{"compound": "Cd4 S2 Se1 Te1", "space_group": "I-42m", "method": "LDA", "calculated bandgap energy [eV]": 0.5}
{"compound": "Ca2ZrTiO6", "space_group": "C2/m", "system": "on the lattice of Sr2ZrTiO6", "method": "r2SCAN+D3(BJ)-ATM", "calculated bandgap energy [eV]": 3.1}
{"compound": "In1 O3 Sn1", "space_group": "P-31m", "method": "HSE06+D3(BJ)", "calculated bandgap energy [eV]": 2.4}
{"compound": "Ba3 O1 Sn1", "space_group": "Pm-3m", "system": "at the lattice parameters of Sr3SnO", "method": "r²SCAN", "calculated bandgap energy [eV]": 0.0}
{"compound": "C2 Si1 Ta1", "space_group": "P63mc", "method": "HSEsol+SOC", "calculated bandgap energy [eV]": 0.0}
{"compound": "MgZnO2", "space_group": "P4/nmm", "system": "at 8 GPa", "experiment": "Mg0.5Zn0.5O (alloy): band gap 4.5 eV (film, metastable solid solution)", "method": "r2SCAN0", "calculated bandgap energy [eV]": 5.3}
{"compound": "AgPb2Br5", "space_group": "C2/c", "method": "r²SCAN", "calculated bandgap energy [eV]": 2.4}
{"compound": "MoAs2", "space_group": "P63/mmc", "experiment": "MoAs2 (C2/m): band gap 0 eV (a metal, no gap)", "method": "HSE12s", "calculated bandgap energy [eV]": 0.0}